Calculated properties

ZnInGaO4 [R3m], Ag on Ga's site, ordered model, neutral, 1e20 defects/cm³, averaged over directions; PBEsol (partly with r²SCAN force constants) + T-matrix and Boltzmann transport (remark: the same calculation in r2SCAN missed its lab check; the real, disordered material conducts heat much less well); lattice thermal conductivity κL at 300 K in the mass-only approximation for defect scattering: 22.2 W m-1 K-1; lattice thermal conductivity at 300 K with defect scattering from force-constant changes only: 19.5 W m-1 K-1
antipolar orthorhombic (Pbca) Hf0.5Zr0.5O2 with C on 1.56% of the anion sites and compensating vacancies on 1.56% of the O sites, stress-free, one quasi-random Hf16Zr16CO62 cell; HSE06 on r²SCAN+rVV10 geometries (remark: not checked against measurements); calculated electronic band gap (counting any defect levels): 3.4 eV
amorphous indium zinc oxide with an atomic In:Zn ratio of 1:1, O atom (bonded to 4 In at 2.09 to 2.31 Å), defect-free, melt-quenched sample 5; HSE06 on r²SCAN geometries (remark: such values missed their lab check; a learned potential made the glass); nuclear quadrupole coupling constant C_Q of ¹⁷O: -3.60 MHz
amorphous In-Ga oxide (In:Ga = 1:5), Ga atom (bonded to 4 O at 1.81 to 1.90 Å), defect-free, quenched sample 4; HSE06 on r²SCAN geometries (remark: such values missed their lab check; a learned potential made the glass); C_Q(⁷¹Ga): 17.4 MHz